| Formula | Space group | Functional | Remark | Result |
|---|---|---|---|---|
| In2AlN2P | P3m1 | PBEsol | - | ΔE<sub>f</sub> -0.2 eV atom⁻¹ |
| tetragonal ordered Ga<sub>0.75</sub>Al<sub>0.25</sub>N | I-42m, #121 | GFN1-xTB (tight binding) | without LO-TO splitting | ω<sub>max</sub>(Γ) 513 cm⁻¹ |
| trigonal Zn<sub>6</sub>S<sub>3</sub>Se<sub>2</sub>Te | P31m, #157 | Stillinger-Weber (force field) | - | G<sub>H</sub> 34.54 GPa; Young's modulus E in the Hill approximation 90.71 GPa; elastic constant C<sub>11</sub> 126.0 GPa; elastic constant C<sub>12</sub> 59.43 GPa; elastic constant C<sub>13</sub> 54.36 GPa; elastic constant C<sub>33</sub> 140.0 GPa |
| Tl2CuSbS4 | I-42m | PBEsol | doubtful: the cell is unstable against strain in DFT | elastic constant C<sub>11</sub> 36.10 GPa; elastic constant C<sub>12</sub> 34.52 GPa; elastic constant C<sub>13</sub> 32.58 GPa; elastic constant C<sub>33</sub> 84.21 GPa; elastic constant C<sub>44</sub> -21.48 GPa |